Si2GeSn [P3m1], (11-20) surface, 6.2 Å film, hydrogen-capped; HSE06; E_vac − E_CBM: 2.82 eV